When Sr2SbBr (space group R-3m) is calculated with r2SCAN+rVV10, the total magnetic moment per atom is 0.0 μB per atom.
We ran DFT-r2SCAN on Zn2GeS4 (space group I-42m) and found that its total magnetic moment per atom is 0.0 μB per atom.